Crystal	Case	Method	Remark	Log10 of the equilibrium fractional coverage by the intact molecule, ignoring reactions (250 °C)
amorphous SiO2 with 4.1 OH per nm²	(2,4-dimethylpentadienyl)(ethylcyclopentadienyl)ruthenium adsorbed on a full inhibitor layer of butylphosphonic acid (bound by BuPO3H2 + OH* → PC4H10O3* + H2O; 3.4 per nm²), less one molecule per cell,, 1.45 nm² cell, gas at 10 Pa	transition-state theory on ωB97M-V//r2SCAN+rVV10	not checked against measurements; one patch of a glass that a learned potential made; the slab has a lower form; with estimated vibrations	-5.6
Si3N4 (amorphous, 4.3 NH2/nm² and 4.3 NH/nm²) with the adsorbate from Mo(cht)(CO)3 → Mo(cht)(CO)2* + CO	H2 adsorbed, 1.16 nm² cell, gas at 10 Pa	transition-state theory on rev-vdW-DF2//r2SCAN+rVV10	not checked against measurements; one patch of a glass that a learned potential made; the slab has a lower form	-8.0
Ru (0001), bare	(1,3-cyclohexadiene)(p-cymene)ruthenium adsorbed on a full inhibitor layer of acetic acid (bound by AcOH → C2H3O2* + ½ H2; 7.6 per nm²), less one molecule per cell,, 1.57 nm² cell, gas at 10 Pa	transition-state theory on r2SCAN+rVV10	not checked against measurements; with estimated vibrations	-10.3
W (110), bare	HfCl4 adsorbed on a full inhibitor layer of butylphosphonic acid (bound by BuPO3H2 → PC4H10O3* + ½ H2; 5.4 per nm²), 1.48 nm² cell, gas at 10 Pa	transition-state theory on r2SCAN+rVV10	not checked against measurements; the reference layer relaxed to a lower form; with estimated vibrations	-9.1